Simulation summary

According to HSE, Co on Si's site in 3C-SiC (F-43m) (3C polytype, charge -1, spin 2, about D2d symmetry, nucleus: Si with 4 C at 1.85 to 1.90 Å, 3.07 Å from the atom with the most spin, mean of 4 alike) (remark: the isotropic part lacks core polarization) has an isotropic ²⁹Si hyperfine coupling a of -4.64 MHz and an axial ²⁹Si hyperfine coupling b (A∥ = a + 2b) of -0.71 MHz.
At the DD-PBE0 on HSE06 geometries level, the C–Zr complex (C_Si–Zr_Si) in alpha-quartz silica (P3_221, No. 154) (charge -1, spin 1/2, about C1 symmetry, nucleus: Si with 4 O at 1.61 to 1.63 Å, 2.57 Å from the atom with the most spin) (remark: a lower, rearranged state exists; the isotropic part lacks core polarization) shows an isotropic ²⁹Si hyperfine coupling a of -6.41 MHz and an axial ²⁹Si hyperfine coupling b (A∥ = a + 2b) of -1.33 MHz.
At the PBEsol on HSE06 geometries level, N on O's site next to N on O's site in ZrSiO4 (I41/amd) (charge +1, spin 1/2, about C1 symmetry, nucleus: Si with 3 O at 1.60 to 1.61 Å and 1 N at 1.78 Å, 1.78 Å from the atom with the most spin) (remark: a lower, rearranged state exists; the isotropic part lacks core polarization) shows an isotropic ²⁹Si hyperfine coupling a of 16.4 MHz and an axial ²⁹Si hyperfine coupling b (A∥ = a + 2b) of -0.72 MHz.
At the DD-PBE0 on HSE06 geometries level, the Si–vacancy complex (Si_Ge–V_O) in rutile germania (charge +1, spin 1/2, about C2v symmetry, nucleus: Si with 5 O at 1.67 to 1.76 Å, part of the defect, 3.76 Å from the atom with the most spin) (remark: this charge is never the stable one; the isotropic part lacks core polarization) shows an isotropic ²⁹Si hyperfine coupling a of -3.25 MHz and an axial ²⁹Si hyperfine coupling b (A∥ = a + 2b) of -1.02 MHz.
According to DD-PBE0 on HSE06 geometries, the Zn–Co complex (Zn_Si–Co_i) in diamond cubic silicon (Fd-3m, No. 227) (charge -1, spin 1, about C3v symmetry, nucleus: Si with 4 Si at 2.36 to 2.39 Å and 1 Co at 2.78 Å, 2.78 Å from the atom with the most spin, mean of 3 alike) (remark: the isotropic part lacks core polarization) has an isotropic ²⁹Si hyperfine coupling a of -12.9 MHz and an axial ²⁹Si hyperfine coupling b (A∥ = a + 2b) of -0.87 MHz.
At the HSE level, the Si–Y complex (Si_Hf–Y_Hf) in hafnon (hafnium silicate) (charge 0, spin 1/2, about Cs symmetry, nucleus: Si with 4 O at 1.59 to 1.65 Å, 3.1 Å from the atom with the most spin) (remark: a lower, rearranged state exists; the isotropic part lacks core polarization) shows an isotropic ²⁹Si hyperfine coupling a of 1.37 MHz and an axial ²⁹Si hyperfine coupling b (A∥ = a + 2b) of -0.37 MHz.
According to r2SCAN on HSE06 geometries, the C–C complex (C_N–C_N) in sinoite (disilicon dinitride oxide) (charge -1, spin 1/2, about C1 symmetry, nucleus: Si with 1 O at 1.64 Å, 1 N at 1.75 Å and 2 C at 1.75 to 1.80 Å, 1.8 Å from the atom with the most spin) (remark: the isotropic part lacks core polarization) has an isotropic ²⁹Si hyperfine coupling a of 33.9 MHz and an axial ²⁹Si hyperfine coupling b (A∥ = a + 2b) of -0.71 MHz.
According to PBEsol on HSE06 geometries, B on Si's site next to Si on N's site in beta-Si3N4 (P63/m) (charge +1, spin 1/2, on the N site with 3 Si at a mean 1.73 Å, about C1 symmetry, nucleus: Si with 1 N at 1.94 Å, 1 B at 2.17 Å and 2 Si at 2.21 Å, part of the defect and with the most spin) (remark: the isotropic part lacks core polarization) has an isotropic ²⁹Si hyperfine coupling a of -240 MHz and an axial ²⁹Si hyperfine coupling b (A∥ = a + 2b) of -55.0 MHz.
According to r2SCAN on HSE06 geometries, Mn on Si's site in zinc-blende SiGe (F-43m) (an ordered alloy, charge +1, spin 1, about Td symmetry, nucleus: Si with 4 Ge at 2.39 to 2.41 Å, 3.94 Å from the atom with the most spin, mean of 12 alike) (remark: may be spin-contaminated; the isotropic part lacks core polarization) has an isotropic ²⁹Si hyperfine coupling a of -6.04 MHz and an axial ²⁹Si hyperfine coupling b (A∥ = a + 2b) of 0.63 MHz.
According to DD-PBE0 on HSE06 geometries, the Si–vacancy complex (Si_B–V_N) in c-boron nitride (charge +1, spin 1/2, about Cs symmetry, nucleus: Si with 3 N at 1.76 to 1.81 Å, part of the defect, 2.27 Å from the atom with the most spin) (remark: the isotropic part lacks core polarization) has an isotropic ²⁹Si hyperfine coupling a of 68.6 MHz and an axial ²⁹Si hyperfine coupling b (A∥ = a + 2b) of -21.5 MHz.